* tetragonal Ag2InBS4 (space group I-4, No. 82): hybrid DFT (HSE06) calculated band gap 2.15 eV
* Ta3NbW2Ag2 (space group Pmm2): hybrid DFT (HSE06) calculated band gap 0.00 eV
* rhombohedral GaAlB2N4 (space group R3m, No. 160), at 6 GPa: r²SCAN-L calculated band gap 2.98 eV
* tetragonal MgCu2GeTe4 (space group I-42m, No. 121), +1.5% biaxial strain in the (001) plane: B1WC calculated band gap 0.85 eV